Calculations on Au2ClF3 [C2] with r2SCAN+D3(BJ) yield an a of 6.089 Å, a unit-cell parameter b of 6.385 Å, a c of 5.352 Å, a theoretical density of 7.820 g/cm^3, a mean distance to the closest neighbouring atom of 2.134 Å and a lattice angle β of the conventional cell of 96.95 °.

With rev-vdW-DF2, we obtain for GaIn3Sb4Se4Te8 [Pm] an a of 7.342 Å, a unit-cell parameter b of 4.200 Å, a c of 19.43 Å, a theoretical density of 6.282 g/cm^3, a mean distance to the closest neighbouring atom of 2.884 Å and a lattice angle β of the conventional cell of 99.23 °.

With r2SCAN meta-GGA, we obtain for As2Sc3Se [P-3m1] an a of 3.876 Å, a c of 9.507 Å, a theoretical density of 4.883 g/cm^3 and a mean distance to the closest neighbouring atom of 2.710 Å.

With r2SCAN meta-GGA, we obtain for Ta5Zr2 [I4/mmm] an a of 3.339 Å, a c of 24.52 Å, a theoretical density of 13.21 g/cm^3 and a mean distance to the closest neighbouring atom of 2.884 Å.

With r2SCAN meta-GGA, we obtain for MoN4Ta2W [P3m1] (at 8 GPa) an a of 2.862 Å, a c of 11.55 Å, a theoretical density of 14.14 g/cm^3, a mean distance to the closest neighbouring atom of 2.166 Å, a shortest bond length from Mo to its first coordination sphere of 2.178 Å and a largest Mo–ligand distance in the first coordination shell of 2.257 Å.

Calculations on Co7Ni2Pd [P3m1] with r2SCAN meta-GGA yield an a of 2.523 Å, a c of 20.30 Å, a theoretical density of 9.441 g/cm^3 and a mean distance to the closest neighbouring atom of 2.444 Å.

With r2SCAN meta-GGA, we obtain for Cd3S2Se [P6_3mc] (at 2 GPa) an a of 4.178 Å, a c of 20.43 Å, a theoretical density of 5.164 g/cm^3, a mean distance to the closest neighbouring atom of 2.540 Å and a ⟨dNN⟩ (Cd site, 4-fold coordination) of 2.558 Å.

Calculations on AsAuSe [P2_1/m] (at 4.5 GPa) with r2SCAN meta-GGA yield an a of 3.901 Å, a unit-cell parameter b of 3.715 Å, a c of 8.106 Å, a theoretical density of 9.926 g/cm^3, a mean distance to the closest neighbouring atom of 2.552 Å and a ΔV/V of -6.144 %.

With r2SCAN meta-GGA, we obtain for HfPd4Al3 [R-3m] (-3% biaxial strain in the (0001) plane) an a of 4.281 Å, a c of 22.82 Å, a theoretical density of 9.427 g/cm^3, a mean distance to the closest neighbouring atom of 2.590 Å, a shortest bond length from Hf to its first coordination sphere of 2.782 Å and a largest Hf–ligand distance in the first coordination shell of 2.927 Å.

Calculations on GeMnSe4 [C2/m] (ferromagnetic) with rVV10 yield an a of 12.88 Å, a unit-cell parameter b of 3.664 Å, a c of 6.464 Å, a theoretical density of 5.569 g/cm^3, a mean distance to the closest neighbouring atom of 2.518 Å and a lattice angle β of the conventional cell of 119.9 °.

Calculations on CoFe6NiPt2 [P4mm] (at 5 GPa) with r2SCAN meta-GGA yield an a of 2.744 Å, a c of 16.21 Å, a theoretical density of 11.47 g/cm^3, a mean distance to the closest neighbouring atom of 2.504 Å, a shortest bond length from Ni to its first coordination sphere of 2.432 Å and a largest Ni–ligand distance in the first coordination shell of 2.937 Å.

With r2SCAN meta-GGA, we obtain for Sc2In2Al3N7 [Cm] (-0.8% uniaxial strain along [010]) an a of 9.793 Å, a unit-cell parameter b of 4.403 Å, a c of 6.918 Å, a theoretical density of 5.614 g/cm^3, a mean distance to the closest neighbouring atom of 2.075 Å and a shortest bond length from Sc to its first coordination sphere of 2.152 Å.

With HSE06+D3, we obtain for CClN [I4mm] (at 3 GPa) an a of 4.561 Å, a c of 5.486 Å, a theoretical density of 1.789 g/cm^3, a mean distance to the closest neighbouring atom of 1.302 Å, a shortest bond length from C to its first coordination sphere of 1.155 Å and a largest C–ligand distance in the first coordination shell of 1.155 Å.

Calculations on AsPSnZn [I2_12_12_1] with HSE06 hybrid DFT yield an a of 5.755 Å, a unit-cell parameter b of 5.780 Å, a c of 11.56 Å, a theoretical density of 5.008 g/cm^3, a mean distance to the closest neighbouring atom of 2.454 Å and a shortest bond length from P to its first coordination sphere of 2.403 Å.

With r2SCAN meta-GGA, we obtain for GaIn4PSb4 [R3m] an a of 4.498 Å, a c of 55.18 Å, a theoretical density of 5.394 g/cm^3 and a mean distance to the closest neighbouring atom of 2.720 Å.

With r2SCAN meta-GGA, we obtain for Ba2CaRuSe6 [I4/m] an a of 6.767 Å, a c of 12.08 Å, a theoretical density of 5.340 g/cm^3, a mean distance to the closest neighbouring atom of 2.737 Å, a shortest bond length from Ca to its first coordination sphere of 2.817 Å and a largest Ca–ligand distance in the first coordination shell of 2.817 Å.